DFT results

* cubic BiLuSrBaO₆ (space group No. 216): DFT (r2SCAN) maximum zone-centre phonon frequency ω_max of the modelled cell 733.5 cm⁻¹
* orthorhombic RhLi₃O₄ (space group No. 65), biaxial ε∥ = -1%, (010) plane: DFT (PBEsol) maximum zone-centre phonon frequency ω_max of the modelled cell 660.7 cm⁻¹, maximum spin magnetic moment on a single atom 0.807 μB, ΔE vs. the undeformed cell 0.987 meV atom⁻¹, mean in-plane stress σ∥ (positive = tensile) -1.860 GPa
* cubic Sn₂Pd (space group No. 225): DFT (r2SCAN) maximum zone-centre phonon frequency ω_max of the modelled cell 161.8 cm⁻¹
* CsLu2F7 (space group Cmmm): DFT (r2SCAN) maximum zone-centre phonon frequency ω_max of the modelled cell 503.7 cm⁻¹